DFT results

At the PBE+D3(BJ) level, Br4LiSc in Cmmm, #65 (remark: doubtful) shows an electron effective mass of 1.52 m_0.
At the DFT (LDA) level, BiCuOS in P4/nmm, #129 (on the lattice of BiCuSeO) shows a mean nearest-neighbour (NN) spacing of 2.356 Å and an average S-site bond length (4 nearest neighbors) of 2.391 Å.
At the EAM (force field) level, Au2NiPd2Pt3 in Fmm2, #42 (+0.75% biaxial strain in the (010) plane) shows a strain energy of 1.710 meV/atom and a direction-averaged in-plane stress σip (positive for tension) of 2.407 GPa.
According to DFT (PBEsol), ordered AlP0.5As0.5 in F-43m, #216 has an electron effective mass of 0.31 m_0.
At the DFT (PBE) level, Ba2ZrTiO6 in P4/mmm (-1.5% biaxial strain in the (110) plane) shows a lattice parameter a of 5.807 Å, a lattice parameter c of 4.087 Å, a theoretical density of 6.144 g/cm³, a mean nearest-neighbour (NN) spacing of 2.183 Å, a minimum first-shell distance around Ba of 2.879 Å and a longest center-to-vertex distance in the Ba coordination polyhedron of 2.916 Å.
At the DFT (PBEsol) level, Ga3O6Y in R3, #146 (-1% biaxial strain in the (0001) plane) (remark: doubtful: it includes the strain energy of another functional's geometry) shows a strain energy of -2.713 meV/atom.
According to DFT (PBEsol), MoNb7 in Pm-3, #200 (on the lattice of W7Mo) has a N(E) within ~0.2 eV of EF of 1.190 states/eV per atom.
At the GW (G0W0@LDA) level, HfSSe in P2/m, #10 (-0.5% uniaxial strain along [001]) shows a computed band-gap energy of 0.9 eV.